cubic cobalt aluminide (CoAl) (space group #221), free-standing (111) slab, 1.22 nm thick,, 15 atomic planes, both outermost planes Al, [10-1] transport at 300 K, from projections onto atom-centered spheres by GGA-PBEsol => ballistic conductance projected onto layer 1 from the top (Al), normalised to the total 2.1 %, ballistic conductance projected onto layer 2 from the top (Co), normalised to the total 21.3 %, ballistic conductance projected onto layer 3 from the top (Al), normalised to the total 0.9 %, ballistic conductance projected onto layer 4 from the top (Co), normalised to the total 11.5 %, ballistic conductance projected onto layer 5 from the top (Al), normalised to the total 0.4 %, ballistic conductance projected onto layer 6 from the top (Co), normalised to the total 9.2 %
cubic nickel monoaluminide (NiAl) (space group #221), free-standing (111) slab, 1.07 nm thick,, 13 atomic planes, Al termination on each side, ordered O adsorption on the top surface at 7.1 atoms nm⁻², [10-1] transport at 300 K, from projections onto atom-centered spheres by r²SCAN => ballistic conductance projected onto layer 12 from the top (Ni), normalised to the total 12.8 %, ballistic conductance projected onto layer 13 from the top (Al), normalised to the total 1.7 %
orthorhombic nickel monosilicide (NiSi) (space group #62), free-standing (010) slab, 0.5 nm thick,, 3 monolayers, 300 K, transport along [100], projected onto atomic spheres by r²SCAN => layer-resolved ballistic conductance fraction (layer 1 from the top, mixed Ni–Si plane) 36.1 %, layer-resolved ballistic conductance fraction (layer 2 from the top, mixed Ni–Si plane) 27.7 %
RhAl (space group Pm-3m), free-standing 1.33 nm diameter [111] nanowire, 54 atoms per repeat, as Al27Rh27, 300 K, current along the wire, by projection on atomic spheres by r²SCAN => ballistic conductance projected onto the under-coordinated atoms, normalised to the total 76.0 %
cubic cobalt disilicide (CoSi2) (space group #225), free-standing (111) slab, 1.12 nm thick,, 11-layer slab, Si-terminated on both sides, outermost Si–Si interlayer spacing 1.53 Å before relaxation, transport along [10-1] at 300 K, projected onto atomic spheres by r²SCAN => ballistic conductance projected onto layer 1 from the top (Si), normalised to the total 5.5 %, ballistic conductance projected onto layer 2 from the top (Si), normalised to the total 3.9 %, ballistic conductance projected onto layer 3 from the top (Co), normalised to the total 24.7 %, ballistic conductance projected onto layer 4 from the top (Si), normalised to the total 3.1 %, ballistic conductance projected onto layer 5 from the top (Si), normalised to the total 2.7 %, ballistic conductance projected onto layer 6 from the top (Co), normalised to the total 20.3 %
cubic copper (Cu) (space group #225), free-standing (110) slab, 0.76 nm thick,, 6 atomic planes, ordered array of 5.5 Cl adatoms per nm² on the upper surface, at 300 K, current flow in the [1-10] direction, resolved by projecting onto atom-centered spheres by r²SCAN => ballistic conductance projected onto the Cl adsorbate, normalized to the total 2.4 %, layer-resolved ballistic conductance fraction (layer 1 from the top) 14.9 %, layer-resolved ballistic conductance fraction (layer 2 from the top) 16.6 %, layer-resolved ballistic conductance fraction (layer 3 from the top) 16.4 %, layer-resolved ballistic conductance fraction (layer 4 from the top) 17.2 %, layer-resolved ballistic conductance fraction (layer 5 from the top) 16.6 %
Ta (space group Im-3m), free-standing 1.17 nm thick (110) film, 5 atomic layers, 300 K, current along [1-1-1], by projection on atomic spheres by r²SCAN => layer-resolved ballistic conductance fraction (layer 1 from the top) 22.7 %, layer-resolved ballistic conductance fraction (layer 2 from the top) 16.8 %, layer-resolved ballistic conductance fraction (layer 3 from the top) 20.9 %
tetragonal copper dialuminide (CuAl2) (space group #140), free-standing (110) slab, 1.13 nm thick,, 11-atomic-layer slab, Al-terminated on both sides, unrelaxed spacing of 0.77 Å to the subsurface Cu layer, T = 300 K, transport along [001], projected onto atomic spheres by r²SCAN => ballistic conductance projected onto layer 1 from the top (Al), normalised to the total 3.7 %, ballistic conductance projected onto layer 2 from the top (Cu), normalised to the total 20.3 %, ballistic conductance projected onto layer 3 from the top (Al), normalised to the total 4.1 %, ballistic conductance projected onto layer 4 from the top (Al), normalised to the total 7.6 %, ballistic conductance projected onto layer 5 from the top (Al), normalised to the total 4.5 %, ballistic conductance projected onto layer 6 from the top (Cu), normalised to the total 19.8 %
Ir (space group Fm-3m), free-standing 1.16 nm thick (100) film, 6 atomic layers, with 6.7 Cl atoms/nm² adsorbed in an ordered layer on the top face, 300 K, current along [011], by projection on atomic spheres by r²SCAN => layer-resolved ballistic conductance fraction (layer 6 from the top) 19.0 %